First-principles data

orthorhombic ScRu3B4 (Cmcm, orthorhombic) by DFT-r2SCAN => formation energy per atom -0.6 eV/atom
SrCdCoF6 (P-31c) by r²SCAN+U => formation energy per atom -3.0 eV/atom
orthorhombic SrCa6Mg (Amm2, orthorhombic) by DFT-r2SCAN => formation energy per atom 0.0 eV/atom
monoclinic NbVCu (P21/m, monoclinic) by DFT-r2SCAN => formation energy per atom 0.0 eV/atom
Zr2MnRu (Fm-3m) by DFT-r2SCAN => formation energy per atom -0.3 eV/atom
orthorhombic LaMgCu2 (Pmmn, orthorhombic) by DFT-r2SCAN => formation energy per atom -0.1 eV/atom
monoclinic Y4GeSe2S (P2/m, monoclinic) by DFT-r2SCAN => formation energy per atom -1.9 eV/atom
rhombohedral Ni3MnSe6 (R3, rhombohedral) by DFT-r2SCAN => formation energy per atom -0.4 eV/atom
monoclinic YbNp(PO4)2 (C2, monoclinic) by DFT-r2SCAN => formation energy per atom -3.1 eV/atom
cubic Fe2Ni21B6 (Fm-3m, cubic) by DFT-r2SCAN => formation energy per atom -0.2 eV/atom
tetragonal LiZr3In4 (P4/mmm, tetragonal) by DFT-r2SCAN => formation energy per atom -0.4 eV/atom
rhombohedral Rh3Ga4 (R-3m, rhombohedral) by DFT-r2SCAN => formation energy per atom -0.6 eV/atom
Ba2CaCu3F14 (C2/c) by DFT-r2SCAN => formation energy per atom -2.9 eV/atom
TiTa3Ge2C2 (P3m1) by DFT-r2SCAN => formation energy per atom -0.6 eV/atom
BaAgSbSe3 (C2/c) by r²SCAN+rVV10 => formation energy per atom -1.0 eV/atom
orthorhombic Ti5Rh6Cu (Immm, orthorhombic) by DFT-r2SCAN => formation energy per atom -0.8 eV/atom
monoclinic Mn4SnO8 (C2/m, monoclinic) by r²SCAN+U => formation energy per atom -1.9 eV/atom
tetragonal FeIr6Ga (P4/mmm, tetragonal) by DFT-r2SCAN => formation energy per atom -0.1 eV/atom
Mn6VO12 (R-3) by r²SCAN+U => formation energy per atom -2.0 eV/atom
triclinic CuFeICl3 (P1, triclinic) by r²SCAN+U+rVV10 => formation energy per atom -0.7 eV/atom
monoclinic BaPt5Si12 (C2/m, monoclinic) by DFT-r2SCAN => formation energy per atom -0.5 eV/atom
K4V2O5S2 (C2/m) by DFT-r2SCAN => formation energy per atom -2.2 eV/atom
ZrAu2Al2 (P4/nmm) by DFT-r2SCAN => formation energy per atom -0.5 eV/atom
C13H16S5 (P21) by r²SCAN+rVV10 => formation energy per atom 0.0 eV/atom
Ti4GaC2 (Cmcm) by DFT-r2SCAN => formation energy per atom -0.8 eV/atom
triclinic RbTlGeO2S (P-1, triclinic) by DFT-r2SCAN => formation energy per atom -1.3 eV/atom
orthorhombic Ca2MgReN4 (Pmn21, orthorhombic) by DFT-r2SCAN => formation energy per atom -0.9 eV/atom
tetragonal BaIn2Te4 (I422, tetragonal) by r²SCAN+rVV10 => formation energy per atom -0.9 eV/atom
rhombohedral LuYN2 (R-3m, rhombohedral) by DFT-r2SCAN => formation energy per atom -2.0 eV/atom
trigonal FeIrBr6 (P-31c, trigonal) by r²SCAN+U+rVV10 => formation energy per atom -0.5 eV/atom
monoclinic Ag4Ni2F9 (C2/c, monoclinic) by r²SCAN+U => formation energy per atom -1.6 eV/atom
orthorhombic Sr3AgSn2 (Pnma, orthorhombic) by DFT-r2SCAN => formation energy per atom -0.6 eV/atom